Task: estimate the r2SCAN meta-GGA result for BaAuGa11 (space group C2/m, No. 12).
Answer: main component Vzz of the EFG tensor at Au 4.10 ×10²¹ V/m², asymmetry parameter of the electric field gradient at Au 0.48, unsigned quadrupole coupling constant (QCC) of Au 54.2 MHz and position of the highest-frequency peak in the gold NQR spectrum 28.1 MHz

Q: What does r2SCAN meta-GGA give for Ca2IrO4 (space group Pbca)?
A: The main component Vzz of the EFG tensor at Ir is -18.8 ×10²¹ V/m² and the asymmetry parameter of the electric field gradient at Ir is 0.62.

Task: estimate the r2SCAN meta-GGA result for Fr3Hg2F9 (space group P-3m1, No. 164).
Answer: main component Vzz of the EFG tensor at Hg 7.20 ×10²¹ V/m², asymmetry parameter of the electric field gradient at Hg 0.34, unsigned quadrupole coupling constant (QCC) of Hg 67.4 MHz and position of the highest-frequency peak in the mercury NQR spectrum 34.3 MHz

Task: estimate the r2SCAN meta-GGA result for Ir2Cu2Zn3 (space group P-1, No. 2).
Answer: main component Vzz of the EFG tensor at Ir -5.48 ×10²¹ V/m², asymmetry parameter of the electric field gradient at Ir 0.52, unsigned quadrupole coupling constant (QCC) of Ir 108 MHz and position of the highest-frequency peak in the iridium NQR spectrum 56.4 MHz